Computed values

r2SCAN+rVV10 gives a short-circuited Al(111)/HfO<sub>2</sub>(111)/Al(111) capacitor with the film in the ferroelectric Pca2_1 phase (6 cation planes thick, fcc Al strained to fit the film, abrupt single-domain model, polarization counted from cubic fluorite, planes counted from the interface that the polarization points away from) (remark: not checked against measurements) a cation ⟨q<sub>Bader</sub>⟩ in cation layer 1 of 2.59 e, a cation ⟨q<sub>Bader</sub>⟩ in cation layer 2 of 2.66 e, a cation ⟨q<sub>Bader</sub>⟩ in cation layer 3 of 2.66 e, a cation ⟨q<sub>Bader</sub>⟩ in cation layer 4 of 2.66 e, a cation ⟨q<sub>Bader</sub>⟩ in cation layer 5 of 2.66 e and a cation ⟨q<sub>Bader</sub>⟩ in cation layer 6 of 2.49 e.

HSE06 on r2SCAN geometries gives a Zn atom (bonded to 4 O at 1.92 to 2.17 Å) in amorphous In-Ga-Zn oxide (In:Ga:Zn = 2:2:1) (defect-free, quenched sample 4) (remark: such values missed their lab check; a learned potential made the glass) a ⁶⁷Zn quadrupolar coupling constant C_Q of 24.6 MHz.